Calculated properties

When GaSe(0001) [P63/mmc] covered by ScGe2(010) is calculated with r²SCAN+rVV10, the smallest cross-interface atomic separation is 2.86 Å and the interface dipole barrier is -0.99 eV.

We ran r²SCAN+rVV10 on P63/mmc Ti(10-11) on I-42d AgInSe2(103) and found that its smallest cross-interface atomic separation is 2.48 Å and its interface dipole barrier is -1.70 eV.

We ran r²SCAN+rVV10 on ZnAs2(100) covered by Pt(100) and found that its smallest cross-interface atomic separation is 2.42 Å and its interface dipole barrier is 1.47 eV.

We ran r²SCAN+rVV10 on MgF2(110) covered by TaB2(10-12) and found that its smallest cross-interface atomic separation is 2.18 Å and its interface dipole barrier is 0.11 eV.

When TeO3(10-11) covered by Pd5B2(201) is calculated with r²SCAN+rVV10, the smallest cross-interface atomic separation is 1.27 Å and the interface dipole barrier is -0.66 eV.

We ran r²SCAN+rVV10 on AgCd2GaS4(100) covered by TiB2(10-12) and found that its smallest cross-interface atomic separation is 1.86 Å and its interface dipole barrier is -1.24 eV.

When SrBi2Ta2O9(100) covered by Hf3Ge(100) is calculated with r²SCAN+rVV10, the smallest cross-interface atomic separation is 1.94 Å.

We ran r²SCAN+rVV10 on BAs(110) covered by Dy(10-11) and found that its smallest cross-interface atomic separation is 2.47 Å and its interface dipole barrier is -1.72 eV.

When P-3m1 Sb2Te(0001) on Fd-3m Si(111) is calculated with r²SCAN+rVV10, the smallest cross-interface atomic separation is 2.63 Å.

When P63/mmc La(0001) on Cmcm CaSO4(001) is calculated with r²SCAN+rVV10, the smallest cross-interface atomic separation is 2.70 Å and the interface dipole barrier is 1.01 eV.

We ran r²SCAN+rVV10 on NdSF(001) covered by NbSi2(10-10) and found that its smallest cross-interface atomic separation is 2.66 Å and its interface dipole barrier is -1.32 eV.

We ran r²SCAN+rVV10 on ZnAs(001) covered by TaSb2(20-1) and found that its smallest cross-interface atomic separation is 2.55 Å and its interface dipole barrier is 0.24 eV.

We ran r²SCAN+rVV10 on ScBO3(10-14) covered by Cu6Sn5(100) and found that its smallest cross-interface atomic separation is 1.99 Å and its interface dipole barrier is 0.46 eV.

We ran r²SCAN+rVV10 on GaAs(110) covered by Nb3Si2(110) and found that its smallest cross-interface atomic separation is 2.34 Å and its interface dipole barrier is 0.01 eV.

When P63/mmc Ti(10-11) on Cm AlGa3N4(010) [wurtzite (11-20)] is calculated with r²SCAN+rVV10, the smallest cross-interface atomic separation is 1.95 Å and the interface dipole barrier is 0.11 eV.

We ran r²SCAN+rVV10 on P6422 TaSi2(10-11) on P-4m2 CdZnTe2(100) [zincblende (110)] and found that its smallest cross-interface atomic separation is 2.53 Å and its interface dipole barrier is 0.37 eV.